Calculations on the (001) surface of TaW3Mo8 (Immm) (9.4 Å film) with PBEsol yield a mean density of states in a window of roughly ±0.2 eV centred on E_F of 1.073 states/eV per atom. Calculations on the (11-20) ordered Hg0.5Zn0.5Se0.25Te0.75 surface (P3m1, trigonal) (thickness t = 10.9 Å) with HSE06 yield an electron affinity (EA) of 4.1 eV. With SCAN+rVV10, we obtain for the (100) surface of LaIrGa3 (I4mm) (4.3 Å film) a workfunction of 3.8 eV. Calculations on the (100) surface of YMn2PN (Cmcm) (3.6 Å film) with r2SCAN yield a spin polarization P close to the Fermi level of 12.97 % and a largest local magnetic moment (spin contribution) of 3.804 μB. Calculations on FePt5 (P-62m) with HSE06 yield a mean density of states in a window of roughly ±0.2 eV centred on E_F of 0.474 states/eV per atom, a spin polarization P close to the Fermi level of -49.40 % and a largest local magnetic moment (spin contribution) of 3.792 μB. Calculations on UWB4 (Cmmm, orthorhombic) with HSE06 (remark: doubtful) yield a largest local magnetic moment (spin contribution) of 1.562 μB. With r2SCAN, we obtain for NiCu4Al5 (P4/mmm, tetragonal) a formation enthalpy of -0.3 eV per atom. Calculations on the (110) L10 PtHg surface (thickness t = 16.8 Å) with SG4 (remark: doubtful: it includes the strain energy of another functional's geometry) yield a γ_surf of 1.2 J m⁻².